* CuGe₂Sn₃O₆ in P4mm, #99: DFT (LDA) ΔEf -1.4 eV atom⁻¹
* L10 NiPt: DFT-PBEsol (remark: doubtful: it includes the strain energy of another functional's geometry) ΔEf -0.1 eV atom⁻¹ [expt.: Pt0.5Ni0.5 (alloy, Fm-3m): formation enthalpy -0.09601 eV/atom (298 K, solid solution, from solid Pt and Ni)]